Simulation summary

- Immm RbO(011) on I4/mmm Na2HgO2(001): r2SCAN+rVV10 with HSE06 band edges valence band offset (RbO relative to Na2HgO2) 1.73 eV, conduction band offset (RbO relative to Na2HgO2) 2.44 eV
- orthorhombic Sb2Se3 (100) on a cubic CdTe (110) substrate: r2SCAN+rVV10 with HSE06 band edges valence band offset (Sb2Se3 relative to CdTe) -0.21 eV, conduction band offset (Sb2Se3 relative to CdTe) -0.16 eV
- chalcopyrite CuInTe2 (001) on a zinc-blende AlSb (100) substrate, coincidence cell 2: r2SCAN+rVV10 (remark: not checked against measurements) valence band offset (CuInTe2 relative to AlSb) 0.57 eV, conduction band offset (CuInTe2 relative to AlSb) -0.40 eV
- cubic AlP (110) on a tetragonal PbTiO3 (100) substrate: r2SCAN+rVV10 with HSE06 band edges valence band offset (AlP relative to PbTiO3) 1.25 eV, conduction band offset (AlP relative to PbTiO3) 0.66 eV
- monoclinic Ag2ZnSiO4 (010) on a trigonal CaSb2O6 (10-11) substrate: r2SCAN+rVV10 with HSE06 band edges valence band offset (Ag2ZnSiO4 relative to CaSb2O6) 1.23 eV, conduction band offset (Ag2ZnSiO4 relative to CaSb2O6) -1.40 eV
- P-4m2 AlGaAs2(100) [zincblende (110)] on Pnma SrHfO3(001): r2SCAN+rVV10 with HSE06 band edges valence band offset (AlGaAs2 relative to SrHfO3) 3.82 eV, conduction band offset (AlGaAs2 relative to SrHfO3) -0.17 eV
- orthorhombic Te2SO7 (010) on a monoclinic MgV2O6 (001) substrate: r2SCAN+rVV10 with HSE06 band edges valence band offset (Te2SO7 relative to MgV2O6) -1.59 eV, conduction band offset (Te2SO7 relative to MgV2O6) -0.75 eV
- orthorhombic In4Te3 (010) on a c-BN (110) substrate: r2SCAN+rVV10 with HSE06 band edges valence band offset (In4Te3 relative to BN) 3.53 eV, conduction band offset (In4Te3 relative to BN) -1.80 eV
- I-42d AgAlSe2(103) on I-42d AgGaS2(103), fit 2: HSE (remark: not checked against measurements) valence band offset (AgAlSe2 relative to AgGaS2) 0.23 eV, conduction band offset (AgAlSe2 relative to AgGaS2) 0.26 eV
- monoclinic As2Te3 (100) on a rhombohedral RbTmS2 (0001) substrate: r2SCAN+rVV10 with HSE06 band edges (remark: 4f levels left out) valence band offset (As2Te3 relative to RbTmS2) -0.45 eV, conduction band offset (As2Te3 relative to RbTmS2) -2.96 eV
- tetragonal InGaSb2 (100) [zincblende (110)] on a tetragonal BaSrTi2O6 (100) [perovskite (110)] substrate: r2SCAN+rVV10 with HSE06 band edges valence band offset (InGaSb2 relative to BaSrTi2O6) 3.27 eV, conduction band offset (InGaSb2 relative to BaSrTi2O6) 0.08 eV
- pyrite-type RuSe2 (100) on a tetragonal AgGaS2 (101) substrate: r2SCAN+rVV10 with HSE06 band edges valence band offset (RuSe2 relative to AgGaS2) -0.05 eV, conduction band offset (RuSe2 relative to AgGaS2) -1.10 eV
- C2/m Al2O3(100) on F-43m BAs(110): r2SCAN+rVV10 with HSE06 band edges valence band offset (Al2O3 relative to BAs) -2.54 eV, conduction band offset (Al2O3 relative to BAs) 2.34 eV
- cubic InP (110) on a cubic AlAs (110) substrate: HSE valence band offset (InP relative to AlAs) 0.18 eV
- F-43m InP(110) on Pnma PbCl2(100): r2SCAN+rVV10 with HSE06 band edges valence band offset (InP relative to PbCl2) 2.19 eV
- trigonal Mg4Ta2O9 (0001) on a X1-La2SiO5 (010) substrate: r2SCAN+rVV10 with HSE06 band edges valence band offset (Mg4Ta2O9 relative to La2SiO5) -0.64 eV, conduction band offset (Mg4Ta2O9 relative to La2SiO5) -0.99 eV
- cubic CuBr (110) on a tetragonal AlInP2 (112) [zincblende (110)] substrate, coincidence cell 2: r2SCAN+rVV10 (remark: not checked against measurements) valence band offset (CuBr relative to AlInP2) 0.61 eV, conduction band offset (CuBr relative to AlInP2) -0.33 eV
- hexagonal MoTe2 (0001) on a half-Heusler YNiSb (110) substrate: r2SCAN+rVV10 with HSE06 band edges valence band offset (MoTe2 relative to YNiSb) -0.74 eV, conduction band offset (MoTe2 relative to YNiSb) 0.07 eV
- cubic BeS (110) on an orthorhombic SrZrO3 (001) substrate: r2SCAN+rVV10 with HSE06 band edges valence band offset (BeS relative to SrZrO3) 2.60 eV, conduction band offset (BeS relative to SrZrO3) 1.37 eV
- fluorite CaF2 (110) on a cubic CdSe (110) substrate: r2SCAN+rVV10 with HSE06 band edges valence band offset (CaF2 relative to CdSe) -3.63 eV, conduction band offset (CaF2 relative to CdSe) 4.48 eV
- P-4m2 CdZnTe2(001) [zincblende (100)] on P4mm PbTiO3(100): r2SCAN+rVV10 with HSE06 band edges valence band offset (CdZnTe2 relative to PbTiO3) 1.97 eV, conduction band offset (CdZnTe2 relative to PbTiO3) 0.65 eV
- β-BaCu4S3 (010) on a rhombohedral RbTmO2 (10-14) substrate: r2SCAN+rVV10 with HSE06 band edges (remark: 4f levels left out) valence band offset (BaCu4S3 relative to RbTmO2) 1.71 eV, conduction band offset (BaCu4S3 relative to RbTmO2) -2.54 eV
- tetragonal ZnGeAs2 (101) on a tetragonal CuAlSe2 (101) substrate, coincidence cell 2: r2SCAN+rVV10 with HSE06 band edges (remark: this method missed its lab check) valence band offset (ZnGeAs2 relative to CuAlSe2) 0.62 eV, conduction band offset (ZnGeAs2 relative to CuAlSe2) -0.66 eV
- trigonal Ge2Sb2Te5 (0001) on a hexagonal Sr3GaN3 (0001) substrate: r2SCAN+rVV10 with HSE06 band edges valence band offset (Ge2Sb2Te5 relative to Sr3GaN3) 0.37 eV, conduction band offset (Ge2Sb2Te5 relative to Sr3GaN3) -0.72 eV